Simulation summary

Compound; Symmetry; System; Method; Remark; Result
Ca2Zn7Al; P-4m2; -; DFT-HSE06; -; DOS within ~0.4 eV of E_F 0.378 states/eV per atom
Ba2Nb5O9; #123; Gd-for-Ba substitution, substituted fraction x = 1/4; DFT-PBEsol; -; "DOS within ~0.4 eV of E_F 0.464 states/eV per atom; spin polarization ratio near the Fermi energy -47.59 %; total spin moment per cell 6.704 μB; largest local spin magnetic moment μ_spin 6.662 μB"
La3HfBi5; #193; -; DFT-r2SCAN; -; DOS within ~0.4 eV of E_F 0.288 states/eV per atom
Zr2MnIr2CuAl2; P-4m2; Ag substituting for Ir (site 1 of 2), 1 in 8; DFT-r2SCAN; doubtful: the average over energy may be far from the value at the Fermi level itself, and can even change the other way; DOS within ~0.4 eV of E_F 0.434 states/eV per atom